{"compound": "L12 Fe3Pd", "method": "EAM (force field)", "bulk modulus B0 [GPa]": 141}
{"compound": "PbSi5C2Ge4", "space_group": "Cm", "method": "PET-OMat-S (machine-learned potential)", "bulk modulus B0 [GPa]": 82}